Calculated properties

| Formula | System | Functional | Migration barrier for interstitial Cu along the easiest path, by a learned potential [eV] |
|---|---|---|---|
| spinel zinc indate | ion: Cu, by: interstitial, directions: 1 | a learned potential (on structures that it relaxed and DFT didn't) | 0.30 |